Within r²SCAN + harmonic transition-state theory, interstitial H (H<sub>i</sub>) diffusion in nickel disilicide (space group Fm-3m, cubic) (over-barrier hopping only) (remark: not checked against measurements; most of the impurity would be trapped at vacancies, so a measured diffusivity would be lower; reaching this path from the most stable site may cost more) is found to have a diffusivity of deuterium relative to protium at 100 °C of 0.92, a diffusivity of deuterium relative to protium at 400 °C of 0.75 and a diffusivity of deuterium relative to protium at 800 °C of 0.71.